DFT results

[HSE06] monoclinic ZrO2 in P21/c, C on O's site, charge +2, spin 1, on the O site with 3 Zr at a mean 2.09 Å, about C1 symmetry (remark: such values missed their lab check; this charge is never the stable one; the ground state is unsure; not corrected for spin contamination; values under 150 MHz may be the supercell's): electron spin dipole-dipole part of the fine-structure parameter D = 16337 MHz, spin-spin ZFS parameter abs(ESS) = 84 MHz